Computed values

## Cd2 P3 Sb1 Sn2 in #5, oxygen at the phosphorus position, 2b site (0, 0.77, 0.5)
r2SCAN+rVV10 with HSE06 band edges results
remark: further charges may be stable
transition level ε(-1/+1) measured from the VBM: 0.45 eV
transition level ε(-1/+1) measured down from the CBM: 0.35 eV

## Ag2 F6 Hf1 in #189
r2SCAN results
shortest Hf–F bond length: 2.06 Å
shortest Ag–F bond length: 2.44 Å

## B1 quicklime
r2SCAN results
ΔE_hull: 0.0 meV atom⁻¹
E_coh: 5.68 eV atom⁻¹
density: 3.38 g/cm^3
experimental value: cohesive energy = 5.5 eV per atom (from formation heats), density = 3.35 g/cm³ (theoretical (fully dense))

## AgO in P21/c, (111) surface, ending in O over 2 Ag
r2SCAN results
E_surf: 0.88 J/m2

## fluorite-type calcium fluoride, Frenkel pair of F
RPA+ on HSE06's orbitals results
ΔEf in the infinite-separation limit with full formal charges: 2.65 eV

## K2CdO2 in Pbcn, K vacancy, in the growth that favours it most
r2SCAN with HSE06 band edges results
remark: further charges may be stable
defect formation energy of the 0 charge state for EF at the valence band edge: 1.30 eV
defect formation energy of the -1 charge state for EF at the valence band edge: 2.34 eV

## Fe1 K2 O7 P2 in #113, neutral iron vacancy, Fe-rich
r2SCAN+U results
ΔEf: 3.68 eV

## VxGe1−xO2 (x = 0.75) in #51, random alloy
HSE06 results
theoretical band-gap energy: 1.79 eV

## (102)-oriented Be1 Se4 Zn3 surface in #121, top layer Se, then Zn3BeSe2
r2SCAN results
directionally averaged tensile surface stress: 0.4 N/m

## LaPdSb2 in P4/nmm, neutral Pd vacancy, Pd-rich
r2SCAN+rVV10 results
formation energy before relaxation: 1.07 eV
change in net magnetic moment: 0.0 μ_B

## bismuthinite (bismuth(III) sulfide) in #62, self-trapped electron
r2SCAN+rVV10 results
remark: no self-trapped carrier was found
energy gain upon self-trapping: 0.00 eV

## IGZO in #10, hafnium at the indium position complexed with lithium at the zinc position, chemically ordered alloy
HSE06 results
Eb (Fermi energy at the valence band edge, positive = bound): -0.04 eV
Eb (Fermi energy at mid-gap, positive = bound): 0.48 eV
Eb (Fermi energy at the conduction band edge, positive = bound): 0.48 eV
Eb (neutral pair from neutral constituents, positive = bound): 2.86 eV

## Al1 F6 Ga1 in #148, silicon at the gallium position
r2SCAN with HSE06 band edges results
remark: further charges may be stable
ZPL (h⁺ capture at q = 0): 7.27 eV
lattice reorganization energy λ (h⁺ capture, initial q = 0): 2.30 eV
mean energy of the phonons coupled to hole capture by a centre of charge 0: 64 meV
Huang–Rhys factor (lower bound) for hole capture in the 0 charge state: 36.0
classical activation barrier to radiationless hole capture at a centre of charge 0: 2.69 eV
PL peak position for radiative hole capture by the 0 charge state: 4.97 eV

## AgSiF5 in C2/c, (110) surface, ending in 2 F over Si, from the bulk band edges
HSE06 results
ionisation energy: 8.91 eV

## Cu1 O6 Ru2 in #136
r2SCAN results
ΔHf: -1.00 eV atom⁻¹

## hexagonal lanthana in #164, aluminum at the lanthanum position complexed with an oxygen vacancy
r2SCAN results
Eb (Al_La× + V_O•• → (Al_La-V_O)••, positive = bound): 0.45 eV
Eb (Al_La× + V_O• → (Al_La-V_O)•, positive = bound): 0.38 eV
Eb (Al_La× + V_O× → (Al_La-V_O)×, positive = bound): 0.15 eV
Eb (Al_La′ + V_O× → (Al_La-V_O)′, positive = bound): 0.22 eV

## As2 Ba1 in #7, tin at the arsenic position, 2a (0.9, 0.35, 0.71), allowed μi giving the lowest defect ΔHf
r2SCAN+rVV10 with HSE06 band edges results
defect formation energy of the -1 charge state for EF at the valence band edge: 1.46 eV

## (110)-oriented Mg1 Sn1 Tb1 surface in #139, top layer half a layer of Mg, then TbSn
r2SCAN results
Δz of surface Mg (positive away from the slab center): -0.18 Å

## skippenite (Bi2TeSe2) in R-3m, F on Se's site, in the growth that favours it most
r2SCAN+rVV10 with HSE06 band edges results
remark: further charges may be stable
formation energy with the Fermi level at midgap: 0.57 eV

## (20-1)-oriented Ba2 Ir1 O6 Sr1 surface in #12, top layer half a layer of Sr, then BaO2
r2SCAN results
directionally averaged tensile surface stress: 1.7 N/m

## beta-gallium(III) oxide in #12, beryllium at the gallium position complexed with chlorine at the oxygen position
HSE06 results
transition level ε(+1/+2) measured from the VBM: 0.34 eV
transition level ε(+1/+2) measured down from the CBM: 3.84 eV
transition level ε(0/+1) measured from the VBM: 0.56 eV
transition level ε(0/+1) measured down from the CBM: 3.63 eV

## (001)-oriented triclinic calcium arsenate fluoride apatite surface, top layer CaF, then As
r2SCAN results
Δz of surface F (positive away from the slab center): -0.03 Å
Δz of surface Ca (positive away from the slab center): -0.35 Å

## zinc blende beryllium sulfide, neutral sulfur vacancy, S-rich
r2SCAN results
formation energy before relaxation: 5.51 eV
change in net magnetic moment: 0.0 μ_B

## CsCl-type cesium iodide, neutral iodine vacancy, q = 0, unpaired electrons: 1
RPA+ on HSE06's orbitals results
remark: this method missed its lab check
formation energy E_f for μ = ½E(isolated I2): 4.26 eV

## (001)-oriented Al2 Ba3 P4 surface in #62, top layer Ba, then P
r2SCAN+rVV10 results
Δz of surface Ba (positive away from the slab center): -0.26 Å

## zircon-type hafnium silicate, fluorine at the oxygen position complexed with yttrium at the hafnium position
r2SCAN results
Eb (F_O• + Y_Hf′ → (F_O-Y_Hf)×, positive = bound): 0.62 eV

## (001)-oriented orthorhombic perovskite TbRhO3 surface, top layer 2 O, then O, from the bulk band edges
r2SCAN results
remark: 4f levels left out
ionisation energy: 4.93 eV

## bixbyite indium(III) oxide in #206, interstitial phosphorus
r2SCAN with HSE06 band edges results
remark: further charges may be stable
transition level ε(+3/+5) measured from the VBM: 1.99 eV
transition level ε(+3/+5) measured down from the CBM: 0.61 eV
transition level ε(+2/+3) measured down from the CBM: 0.23 eV
transition level ε(+1/+2) measured from the VBM: 2.50 eV
transition level ε(+1/+2) measured down from the CBM: 0.10 eV
transition level ε(0/+1) measured down from the CBM: 0.03 eV

## beta-zinc pyrophosphate in #12, native oxygen interstitial
r2SCAN with HSE06 band edges results
remark: further charges may be stable
transition level ε(-1/0) measured from the VBM: 2.28 eV
transition level ε(-1/0) measured down from the CBM: 3.66 eV
transition level ε(-2/-1) measured from the VBM: 2.30 eV
transition level ε(-2/-1) measured down from the CBM: 3.64 eV

## (0001)-oriented Ca3 Ga1 In2 Mg3 surface in #189, top layer Mg3In2, then Ca3Ga
r2SCAN results
work function Φ: 3.70 eV

## GaSb1−xPx (x = 0.756) in #216, random alloy
r2SCAN+rVV10 results
⟨dNN(Ga–Sb)⟩: 2.58 Å
⟨dNN(Ga–P)⟩: 2.38 Å

## (101)-oriented C5 Nb1 Zr4 surface in #139, top layer half a layer of Zr, then C, Zr, C, Zr, C and Nb and, on the other side, top layer half a layer of Zr, then C, Zr, C and Nb
r2SCAN results
average surface energy: 3.39 J/m2
mean surface stress (fxx + fyy)/2 (tension positive): 0.5 N/m